DFT results

CuOCl in Pmmn was studied in HSE06+D3, where its theoretical smallest direct gap equals 1.94 eV, its calculated density equals 4.26 g/cm3 and its E_hull (compound itself excluded from the hull) equals 305 meV per atom.

Within DD-r2SCANH, CaB2O4 in Pbcn is found to have a DD-r²SCANH Eg(min. direct) − Eg(fundamental) of 0.11 eV.

Sc2CI2 in R-3m was studied in r2SCAN+rVV10, where its V/N equals 23.1 Å³/atom.

GaN:As was studied in VASP (PBE+U), where its level position in the gap, Et − E_VBM equals 0.2697 eV, its energy barrier for hole capture equals 0.00325 eV and its log₁₀ Cp equals -6.29 cm³/s.

Within r2SCAN meta-GGA, LiSr2Pt in Fm-3m is found to have a calculated density of 5.77 g/cm3, an E_hull (compound itself excluded from the hull) of 133 meV per atom, an E_coh per atom of 3.12 eV atom⁻¹ and a N(EF) of 0.73 per eV per atom.

the high-κ/metal gate stack of NbN, 1.4 nm HfO2 and 0.7 nm interfacial SiO2 whose cap plane holds 1 Sc, oxygen plane 3 N, contact plane 4 W and second plane 4 C was studied in PBEsol interface line-up with HSE06 oxide band edges, where its effective work function equals 4.54 eV.

Li2CdCl4 in Cmmm was studied in r2SCAN meta-GGA, where its calculated density equals 3.06 g/cm3, its E_hull (compound itself excluded from the hull) equals 15 meV per atom and its E_coh per atom equals 3.10 eV atom⁻¹.

Within r2SCAN meta-GGA, Eu2TeF2 in I4/mmm is found to have a V/N of 22.1 Å³/atom.

NdMg2Ru in Cmcm was studied in r2SCAN meta-GGA, where its calculated density equals 5.49 g/cm3, its E_hull (compound itself excluded from the hull) equals 42 meV per atom and its N(EF) equals 0.61 per eV per atom.

Within r2SCAN+rVV10, α-polonium(10-11) is found to have an E_surf of 0.34 J/m^2.

Within r2SCAN meta-GGA, Pr3PtP2 in Cmcm is found to have a V/N of 26.1 Å³/atom.

GaInBeTe4 in I-4 was studied in r2SCAN+rVV10, where its V/N equals 30.0 Å³/atom.